InSbS4 [Imma] was studied in DFT-r2SCAN, where its electron effective mass m_e* along the c direction equals 0.38 m0, its electron effective mass along b equals 0.61 m0 and its m_e*[100] equals 0.64 m0.
rhombohedral ordered Rb₀.₅Na₀.₅CaCl₃ [R3] was studied in r2SCAN+rVV10, where its m_e* in the ab plane equals 0.45 m0 and its electron effective mass m_e* along the c direction equals 0.49 m0.
Within DFT-r2SCAN, orthorhombic Ag1 S3 Sr1 Y1 [Pnma] is found to have an electron effective mass along b of 0.46 m0, an electron effective mass m_e* along the c direction of 1.1 m0 and a m_e*[100] of 1.3 m0.
FrHgPuSe3 [Cmcm] was studied in r2SCAN+rVV10, where its electron effective mass m_e* along the c direction equals 2.2 m0 and its m_e*[100] equals 7.0 m0.
Within r2SCAN+rVV10, tetragonal Be1 S4 Sn1 Tl2 [I-4] is found to have a m_e* in the ab plane of 1.3 m0 and an electron effective mass m_e* along the c direction of 1.1 m0.
Within r2SCAN+rVV10, monoclinic Cl8 O1 Re2 [C2/m] is found to have an electron effective mass m_e* along the c direction of 1.7 m0, a m_e* (⊥ bc) of 31 m0 and an electron effective mass along b of 48 m0.
tetragonal ordered Rb₀.₅K₀.₅CuF₄ [I-4] was studied in DFT-r2SCAN, where its m_e* in the ab plane equals 2.5 m0.
Cs3Be2PaO6 [P-3m1] was studied in DFT-r2SCAN, where its m_e* in the ab plane equals 1.3 m0 and its electron effective mass m_e* along the c direction equals 1.6 m0.
SrRh2(SeO3)4 [P2/m] was studied in DFT-r2SCAN, where its electron effective mass along b equals 0.99 m0, its electron m* at 14° relative to the a axis equals 3.6 m0 and its electron mass 14° off the ab-plane normal equals 5.0 m0.
BaLaAuSe3 [Cmcm] was studied in r2SCAN+rVV10, where its m_e*[100] equals 0.53 m0, its electron effective mass m_e* along the c direction equals 1.2 m0 and its electron effective mass along b equals 1.6 m0.
Within r2SCAN+rVV10, monoclinic Cr2 O8 Ti1 [C2/c] is found to have an electron mass 7° off the ab-plane normal of 3.5 m0, an electron m* at 7° relative to the a axis of 6.6 m0 and an electron effective mass along b of 11 m0.
orthorhombic Al2 N3 Y1 [Cmc2₁] was studied in DFT-r2SCAN, where its electron effective mass m_e* along the c direction equals 0.44 m0, its electron effective mass along b equals 0.58 m0 and its m_e*[100] equals 1.4 m0.